copper oxide (CuO) [P4_2/mmc], neutral O monovacancy, 32-atom cell by GGA-PBE → average outward displacement of the defect's nearest neighbors -0.134 Å, maximum host-atom displacement Δr_max 0.137 Å
Na2Te [Fm-3m], neutral Na vacancy, 24-atom cell by GGA-PBE → average outward displacement of the defect's nearest neighbors 0.067 Å, maximum host-atom displacement Δr_max 0.114 Å
tantalum molybdenum selenide (TaMoSe4) [P-6m2], neutral Se monovacancy (next to 3 Ta), 24-atom cell by rev-vdW-DF2 → average outward displacement of the defect's nearest neighbors 0.200 Å, maximum host-atom displacement Δr_max 0.380 Å
hexagonal diamond Si [P6_3/mmc], neutral lattice vacancy, 36-atom cell by r²SCAN → average outward displacement of the defect's nearest neighbors -0.101 Å, maximum host-atom displacement Δr_max 0.187 Å
scandium tantalum niobium oxide (Sc2TaNbO8) [P2], neutral O monovacancy (site 3 of 4), 24-atom cell by GGA-PBE → average outward displacement of the defect's nearest neighbors 0.022 Å, maximum host-atom displacement Δr_max 0.078 Å
intermetallic TaW [Cmmm], neutral W monovacancy, 32-atom cell by GGA-PBE → average outward displacement of the defect's nearest neighbors -0.057 Å, maximum host-atom displacement Δr_max 0.096 Å
Si5C3Ge2 [P3m1], neutral Si-on-C antisite (site 1 of 3), 30-atom cell by GGA-PBE → average outward displacement of the defect's nearest neighbors 0.304 Å, maximum host-atom displacement Δr_max 0.342 Å
wurtzite CdSe, neutral Se monovacancy, 36-atom cell by DFT-LDA → average outward displacement of the defect's nearest neighbors -0.467 Å, maximum host-atom displacement Δr_max 0.891 Å
Nb2Ti3CN4 [Cm], neutral N monovacancy (site 4 of 4), 30-atom cell by r²SCAN → average outward displacement of the defect's nearest neighbors 0.083 Å, maximum host-atom displacement Δr_max 0.118 Å
nickel hydride (NiH) [Fm-3m], neutral H monovacancy, 32-atom cell by GGA-PBEsol → average outward displacement of the defect's nearest neighbors -0.016 Å, maximum host-atom displacement Δr_max 0.018 Å
Al8Se7S [Cm], neutral S-on-Se antisite (site 1 of 7), 32-atom cell by PBE+D3(BJ) → average outward displacement of the defect's nearest neighbors -0.045 Å, maximum host-atom displacement Δr_max 0.046 Å
B2 ScMg [Pm-3m], neutral Mg monovacancy, 32-atom cell by r²SCAN → average outward displacement of the defect's nearest neighbors -0.087 Å, maximum host-atom displacement Δr_max 0.087 Å